DFT results

- clean Ru(0001) surface after uptake of 7.9 H atoms/nm², 0.76 nm² cell: r2SCAN+rVV10 back-bond scission count per cell 0.0
- initially bare Rh(100), after adsorbing 0.9 O per nm², 1.15 nm² cell: r2SCAN+rVV10 (remark: its electronic state is in doubt) back-bond scission count per cell 0.0
- initially bare rutile TiO2(110), after replacing 3.5 O per nm² by 2 Cl each, 1.15 nm² cell: r2SCAN+rVV10 (remark: sensitive to the slab's thickness) back-bond scission count per cell 0.0
- Si(100)(2×1)-H (one H atop each dimer atom) with 3.4 I per nm² substituted for H, 1.18 nm² cell: r2SCAN+rVV10 back-bond scission count per cell 0.0
- originally adsorbate-free (111) facet of bixbyite Y$_{2}$O$_{3}$ after an uptake of 1.5 HF per nm², 1.94 nm² cell: r2SCAN+rVV10 back-bond scission count per cell 0.0
- initially clean GaN(10$\bar{1}$0) with 3.0 adsorbed HCl molecules per nm², 0.99 nm² cell: r2SCAN+rVV10 back-bond scission count per cell 0.0
- clean Al(111) surface after uptake of 29.0 F atoms/nm², 0.83 nm² cell: r2SCAN+rVV10 (remark: a rebuilt layer, which a real surface needn't reach) back-bond scission count per cell 46
- H-terminated Si$_{0.5}$Ge$_{0.5}$(100)-(2×1) (one H per dimer atom) after adsorption of 19.6 O atoms/nm², 1.23 nm² cell: r2SCAN+rVV10 (remark: a rebuilt layer, which a real surface needn't reach; one random arrangement of the alloy) back-bond scission count per cell 26
- F-terminated rutile SnO$_{2}$(110) (terminal fluorine 4.7 nm⁻², bridging fluorine 4.7 nm⁻²) with HF then adsorbed at a coverage of 6.2 nm⁻², 1.29 nm² cell: r2SCAN+rVV10 (remark: a rebuilt layer, which a real surface needn't reach; sensitive to the slab's thickness) back-bond scission count per cell 10
- initially bare ($\bar{1}$11)-oriented monoclinic HfO$_{2}$ with 5.3 × 10¹⁴ S atoms/cm² incorporated in place of O, 1.31 nm² cell: r2SCAN+rVV10 back-bond scission count per cell 0.0
- geminally hydroxylated α-quartz SiO$_{2}$(0001) (9.7 silanols per nm²) after 6.3 OH per nm² have been replaced with Cl, 1.44 nm² cell: r2SCAN+rVV10 back-bond scission count per cell 0.0
- HF-treated amorphous Al$_{2}$O$_{3}$ (bare before treatment, 7.2 HF/nm² adsorbed), 1.11 nm² cell: r2SCAN+rVV10 (remark: a rebuilt layer, which a real surface needn't reach; one patch of a glass that a learned potential made) back-bond scission count per cell 6
- clean Cu(100) surface after uptake of 1.0 Cl atoms/nm², 1.01 nm² cell: r2SCAN+rVV10 back-bond scission count per cell 0.0
- initially clean InP(110) with 2.0 adsorbed HCl molecules per nm², 1.47 nm² cell: r2SCAN+rVV10 back-bond scission count per cell 0.0
- initially bare MgO(100), after replacing 5.7 O per nm² by 2 Cl each, 1.41 nm² cell: r2SCAN+rVV10 (remark: a rebuilt layer, which a real surface needn't reach) back-bond scission count per cell 7
- reconstructed fluorinated (010) surface of β-Ga$_{2}$O$_{3}$, with F in terminal and bridging sites, following adsorption of 4.4 HF per nm², 1.37 nm² cell: r2SCAN+rVV10 (remark: a rebuilt layer, which a real surface needn't reach) back-bond scission count per cell 12
- rearranged hydroxylated hexagonal La$_{2}$O$_{3}$(0001) surface with OH groups, after substitution of Cl for 7.5 OH per nm², 1.20 nm² cell: r2SCAN+rVV10 (remark: a rebuilt layer, which a real surface needn't reach) back-bond scission count per cell 2
- initially bare NiAl(110), after adsorbing 1.1 O per nm², 0.92 nm² cell: r2SCAN+rVV10 back-bond scission count per cell 0.0
- originally bare (010) face of alpha-MoO$_{3}$ with 1.5 oxygen atoms removed per square nanometer and 2 F put in place of each, 1.29 nm² cell: r2SCAN+rVV10 (remark: the slab may be too thin) back-bond scission count per cell 0.0
- initially bare Pt(111), after adsorbing 30.0 O per nm², 0.80 nm² cell: r2SCAN+rVV10 (remark: a rebuilt layer, which a real surface needn't reach; r2SCAN+rVV10's magnetism here may be an artefact) back-bond scission count per cell 42
- (10$\bar{1}$0) face of beta-Si$_{3}$N$_{4}$, initially unpassivated, after 1.5 N per square nanometer are each substituted with 3 F, 1.32 nm² cell: r2SCAN+rVV10 (remark: a rebuilt layer, which a real surface needn't reach) back-bond scission count per cell 3
- AlN(10-10), with one NH2 on each top Al and one H on each top N, after adsorbing 2.2 HCl per nm², 0.93 nm² cell: r2SCAN+rVV10 back-bond scission count per cell 0.0
- 5.5 HF per nm² adsorbed on hydroxylated wurtzite ZnO(0001) with 5.6 bridging OH per nm², 1.08 nm² cell: r2SCAN+rVV10 (remark: a rebuilt layer, which a real surface needn't reach; the polar slab has an unscreened field) back-bond scission count per cell 12
- initially bare Ir(111), after adsorbing 3.9 Cl per nm², 0.76 nm² cell: r2SCAN+rVV10 back-bond scission count per cell 0.0
- clean Mo(110) surface after uptake of 1.2 Br atoms/nm², 0.84 nm² cell: r2SCAN+rVV10 back-bond scission count per cell 0.0
- OH-terminated amorphous Ta$_{2}$O$_{5}$ (restructured, HF uptake of 6.3 molecules nm⁻²), 1.27 nm² cell: r2SCAN+rVV10 (remark: a rebuilt layer, which a real surface needn't reach; one patch of a glass that a learned potential made) back-bond scission count per cell 4
- clean Pd(110) surface after uptake of 2.3 Cl atoms/nm², 0.86 nm² cell: r2SCAN+rVV10 (remark: its electronic state is in doubt; r2SCAN+rVV10's magnetism here may be an artefact) back-bond scission count per cell 0.0
- clean GaAs(110) surface after uptake of 4.4 Cl atoms/nm², 1.35 nm² cell: r2SCAN+rVV10 (remark: a rebuilt layer, which a real surface needn't reach) back-bond scission count per cell 3
- hydroxylated m-ZrO$_{2}$($\bar{1}$11) (4.5 bridging OH nm⁻²) after exchange of 4.5 OH nm⁻² for Cl, 1.33 nm² cell: r2SCAN+rVV10 back-bond scission count per cell 0.0
- previously bare (111) facet of bixbyite-phase In$_{2}$O$_{3}$ on which O atoms at an areal density of 3.4 nm⁻² have each been replaced with 2 Cl, 1.78 nm² cell: r2SCAN+rVV10 (remark: a rebuilt layer, which a real surface needn't reach) back-bond scission count per cell 2